First-principles data

According to optB88-vdW, monoclinic Na$_6$Sn$_2$Zn [C2/m] (biaxial ε$_∥$ = +2.4%, (010) plane) has a calculated electronic band gap of 0.0 eV. At the SevenNet-l3i5 (machine-learned potential) level, NiSi2 [Fm-3m] (+1.5% shear strain between [001] and [110]) (remark: without LO-TO splitting) shows a highest Γ-point phonon frequency of 275 cm⁻¹.